Simulation summary

4H-SiC, substitutional Cu on the Si site, 4H polytype, charge +1, spin 1, on the hexagonal site of Si, about C1 symmetry, nucleus: C with 3 Si at 1.87 to 1.90 Å and 1 Cu at 2.00 Å, 3.3 Å from the atom with the most spin / HSE06 / principal ¹³C hyperfine value (smallest in size): 3.72 MHz / principal ¹³C hyperfine value (middle in size): 7.31 MHz / principal ¹³C hyperfine value (largest in size): 42.6 MHz / core-polarization part of the isotropic ¹³C hyperfine coupling: -14.9 MHz
alpha-quartz SiO2, N-C pair (N_O–C_Si), charge 0, spin 1/2, about C1 symmetry, nucleus: C with 3 O at 1.39 Å and 1 N at 1.43 Å, part of the defect, 1.43 Å from the atom with the most spin / HSE06 / principal ¹³C hyperfine value (smallest in size): -24.9 MHz / principal ¹³C hyperfine value (middle in size): -30.7 MHz / principal ¹³C hyperfine value (largest in size): -32.0 MHz / core-polarization part of the isotropic ¹³C hyperfine coupling: 3.24 MHz
C (Fd-3m), vacancy of C next to interstitial H, charge 0, spin 3/2, about C3v symmetry, nucleus: C with 1 H at 1.12 Å and 3 C at 1.52 Å, 2.73 Å from the atom with the most spin / HSE06 (remark: a state with opposed spins is lower; not HSE06's ground state) / principal ¹³C hyperfine value (smallest in size): 24.0 MHz / principal ¹³C hyperfine value (middle in size): 24.0 MHz / principal ¹³C hyperfine value (largest in size): 43.6 MHz / core-polarization part of the isotropic ¹³C hyperfine coupling: -6.53 MHz